a shorted capacitor of wurtzite Al0.67Sc0.33N (0001) between W(110) electrodes (8 cation planes thick, ordered alloy with zigzag chains of the rarer cation, bcc W strained to fit the film, abrupt single-domain model, planes counted from the interface that the polarization points away from) was studied in r²SCAN+rVV10 (remark: not checked against measurements), where its mean Bader charge per cation in cation plane 7 equals 2.22 e and its mean Bader charge per cation in cation plane 8 equals 2.08 e.
Within r²SCAN+rVV10, a shorted capacitor of wurtzite Al0.75Sc0.25N (0001) between Zr(0001) electrodes (8 cation planes thick, ordered alloy with zigzag chains of the rarer cation, hcp Zr strained to fit the film, single domain, planes counted from the interface that the polarization points away from) (remark: not checked against measurements; an interface reacted) is found to have a mean Bader charge per cation in cation plane 7 of 2.26 e and a mean Bader charge per cation in cation plane 8 of 1.53 e.
Within r²SCAN+rVV10, a shorted capacitor of wurtzite Al0.67Sc0.33N (0001) between Pt(111) electrodes (8 cation planes thick, ordered alloy with zigzag chains of the rarer cation, at -1% biaxial strain, fcc Pt strained to fit the film, abrupt single-domain model, planes counted from the interface that the polarization points away from) (remark: not checked against measurements) is found to have a mean Bader charge per cation in cation plane 7 of 2.23 e and a mean Bader charge per cation in cation plane 8 of 2.18 e.
a zero-bias junction of FE Hf$_{0.5}$Zr$_{0.5}$O$_2$(001) (Pca2_1) with Ti-terminated TiN(111) on both sides (8 cation planes thick, ordered alloy, rock-salt TiN strained to fit the film, abrupt single-domain model, polarization counted from cubic fluorite, with 1 O added for each outermost cation at its top interface, polarized away from the top interface, planes counted from the interface that the polarization points away from) was studied in r²SCAN+rVV10 (remark: not checked against measurements; the film became distorted at an interface), where its mean Bader charge per cation in cation plane 7 equals 2.54 e and its mean Bader charge per cation in cation plane 8 equals 1.97 e.
Within r²SCAN+rVV10, a short-circuited Cu(111)/wurtzite GaN(0001)/Cu(111) capacitor (8 cation planes thick, fcc Cu strained to fit the film, abrupt single-domain model, planes counted from the interface that the polarization points away from) (remark: not checked against measurements) is found to have a mean Bader charge per cation in cation plane 7 of 1.61 e and a mean Bader charge per cation in cation plane 8 of 1.32 e.
a short-circuited ZrN(111)/GaN(0001)/ZrN(111) capacitor with a wurtzite film and Zr-terminated electrodes (8 cation planes thick, rock-salt ZrN strained to fit the film, abrupt single-domain model, planes counted from the interface that the polarization points away from) was studied in r²SCAN+rVV10 (remark: not checked against measurements), where its mean Bader charge per cation in cation plane 7 equals 1.25 e and its mean Bader charge per cation in cation plane 8 equals 0.89 e.
Within r²SCAN+rVV10, a short-circuited Mo(110)/Hf$_{0.5}$Zr$_{0.5}$O$_2$(001)/Mo(110) capacitor with a polar Pca2_1 film (8 cation planes thick, ordered alloy, bcc Mo strained to fit the film, abrupt single-domain model, polarization counted from cubic fluorite, with 1 O added for each outermost cation at its top interface, polarized away from the top interface, planes counted from the interface that the polarization points away from) (remark: not checked against measurements) is found to have a mean Bader charge per cation in cation plane 7 of 2.66 e and a mean Bader charge per cation in cation plane 8 of 2.28 e.
Within r²SCAN+rVV10, a SrRuO$_3$/t-PbTiO$_3$ (P4mm)/SrRuO$_3$ (001) junction with SrO-terminated electrodes at zero bias (short circuit) (17 cation planes thick, ending in TiO2, cubic perovskite SrRuO3 strained to fit the film, abrupt single-domain model, with Zr in place of all the outermost cations at its top interface, polarized toward the top interface, planes counted from the interface that the polarization points away from) (remark: not checked against measurements) is found to have a mean Bader charge per cation in cation plane 7 of 2.31 e, a mean Bader charge per cation in cation plane 8 of 1.44 e, a mean Bader charge per cation in cation plane 9 of 2.31 e, a mean Bader charge per cation in cation plane 10 of 1.44 e, a mean Bader charge per cation in cation plane 11 of 2.31 e and a mean Bader charge per cation in cation plane 12 of 1.44 e.